First-principles data

HSEsol run on GeSc2Se2Te2, nanosheet finished: calculated smallest direct gap = 1.062 eV
DFT (r2SCAN) run on Mg6SeTe5 [Cmmm], +0.8% biaxial strain in the (001) plane finished: lowest optical phonon at the zone centre (negative if imaginary) = -74.72 cm⁻¹
PET-OMat-S (machine-learned potential) run on Pb6S3SeTe2 [P2/m], +1.5% biaxial strain in the (001) plane finished: volume = 30.7 Å³/atom
DFT (PBEsol) run on titanium orthosilicate [P2_1/c] finished: formation energy = -2.92 eV/atom